orthorhombic Mn3Fe3CoPt in Pmm2, orthorhombic by PBEsol (remark: doubtful) => average DOS within approximately ±0.4 eV of the Fermi level 0.958 states/eV per atom, spin polarisation in the vicinity of the Fermi level -20.19 %, largest single-site spin moment (m_max) 2.559 Bohr magnetons
rhombohedral Hf2Cr3Mn in R-3m, rhombohedral by HISS => average DOS within approximately ±0.4 eV of the Fermi level 0.370 states/eV per atom
tetragonal Pt5GaP in P4/mmm, tetragonal, Pb substitutional on Ga (Pb_Ga), site fraction 1/4 by HSE06 => average DOS within approximately ±0.4 eV of the Fermi level 0.163 states/eV per atom
rhombohedral Mg8Ag6Sn in R-3, rhombohedral, (0001) face, 11.2 Å slab by MACE-MPA-0 (machine-learned potential) => surface energy σ 0.7 J/m^2